Calculated properties

Dissolved Co in Nb4N3 [I4/mmm] (rich limits set by the pure elements or spontaneous vacancies, ignoring other compounds) was studied in optB86b-vdW on r2SCAN geometries (remark: not checked against measurements), where its equilibrium activation energy for diffusion by the interstitial mechanism, relative to its most stable site (Nb-rich limit) equals 3.83 eV and its equilibrium activation energy for diffusion by the interstitial mechanism, relative to its most stable site (N-rich limit) equals 5.41 eV.

Magnesium impurity atoms dissolved in NiSi [Pnma, No. 62] (chemical potentials bounded by the elemental phases or spontaneous vacancy formation, competing compounds not considered) was studied in r²SCAN (remark: not checked against measurements), where its equilibrium activation energy for diffusion by the interstitial mechanism, relative to its most stable site (Ni-rich limit) equals 5.11 eV and its equilibrium activation energy for diffusion by the interstitial mechanism, relative to its most stable site (Si-rich limit) equals 4.16 eV.